RPBE//rev-vdW-DF2 run on dissociation of adsorbed Ir(CH₂CHCH₂)₃ into adsorbed Ir(CH₂CHCH₂)₂(CH₂CHCH) and H on NH-precovered Ir(111) (3.7 NH per nm²), in-plane cell area 1.61 nm² (remark: counts from the reactant's rearranged layer; the top may be too high, as its layer is in a higher form than the reactant's; the search may have missed a lower arrangement of the layer; the barrier may be far too high, as the top wasn't joined to the reactant; the barrier may be too low, as DFT didn't follow the whole path; any barrier to entering the layer is left out; no saddle, as the path falls straight to the products) finished: energy of the proposed path's top relative to the gas-phase reactant = 2.35 eV